Be on B's site next to Mg on B's site in BN [F-43m] (charge -1, spin 1/2, about Cs symmetry, nucleus: Mg with 4 N at 1.82 to 1.85 Å, part of the defect, 1.85 Å from the atom with the most spin) was studied in PBEsol on HSE06 geometries (remark: the isotropic part lacks core polarization), where its isotropic part of the ²⁵Mg hyperfine tensor equals 1.96 MHz and its anisotropic ²⁵Mg hyperfine coupling constant b (A∥ = a + 2b) equals -3.34 MHz.

Within r2SCAN on HSE06 geometries, Cu_Mg in B1 MgO (charge 0, spin 1/2, about D4h symmetry, nucleus: Mg with 6 O at 2.09 to 2.17 Å, 4.2 Å from the atom with the most spin, mean of 2 alike) (remark: the isotropic part lacks core polarization) is found to have an isotropic part of the ²⁵Mg hyperfine tensor of -1.55 MHz and an anisotropic ²⁵Mg hyperfine coupling constant b (A∥ = a + 2b) of -0.31 MHz.